Formula & Case & Theory & Maximum restoring force on the Al atom [eV/Å] & Vertical rise Δz of Al at maximum force [Å] & Trajectory angle to the surface normal upon detachment of the aluminum [deg] & E$_{kin}$,∥(Al) on clearing the surface [eV] & Kinetic energy of the substrate when Al clears the surface [eV] & Maximum slab-atom displacement d$_{max}$ as the Al clears the surface [Å] \\
\hline
clean Al(110) + 2.2 O/nm² & recoil ejection of Al from the surface, kick along the outward normal to Al, 6 Al-Al and 2 Al-O bonds to the surface, 1.29 Å below the highest atom, 0.90 nm² cell at 0 K, one trajectory at 8.335 eV recoil & r2SCAN molecular dynamics & 6.76 & 0.71 & 3 & 0.00 & 2.94 & 0.49 \\